Simulation summary

Crystal & Space group & Case & Functional & Remark & Result \\
\hline
YAP (yttrium orthoaluminate) & - & - & DFT-HSE06 & - & computed E$_{g}$^dir 7.36 eV; computed E$_{g}$^SOC 7.34 eV \\
HgCdSeS & R3m & - & QSGW & - & minimum vertical gap E$_{g}$,dir in qsGW 1.15 eV \\
NiAs-type scandium monotelluride & P6$_{3}$/mmc, hexagonal & (10$\bar{1}$2) surface plane & DFT-r2SCAN & - & E$_{vac}$ − E$_{F}$ 3.1 eV \\
As4 Cu6 Sr1 & I4/mmm, tetragonal & - & DFT-r2SCAN & - & ΔE$_{f}$ -0.3 eV per atom \\
β-lithium phosphate & - & - & derived from diffusion Monte Carlo on cohesion (with LDA's fixed nodes) and from the RPA on formation and cohesion (on r2SCAN's orbitals) & - & RPA underestimate of E$_{coh}$ 0.27 eV per atom \\
ordered Hg$_{0.4}$Cd$_{0.4}$Zn$_{0.2}$Te & I$\bar{4}$m2, tetragonal & (001) surface plane & r2SCAN+rVV10 & may be polar & surface energy per unit area 1.1 J/m^2 \\
ScFe3Co8Ga4 & R-3m & - & DFT-r2SCAN & - & volume per atom 12 A^3/atom \\
La3FeInS7 & P63 & - & DFT-r2SCAN & - & ΔE$_{f}$ -1.8 eV per atom \\